Calculated properties

SrCaS2O8 (R-3) by r2SCAN meta-GGA => m$_{h}$* (harmonic average over directions) 2.826 m0
Mg$_{5}$TiAl$_{2}$ (#21) by SCAN (remark: doubtful: it includes the strain energy of another functional's geometry) => alloy formation enthalpy from the I4/mmm parent compounds Ti$_{3}$Al and Mg$_{3}$Al 27.84 meV/atom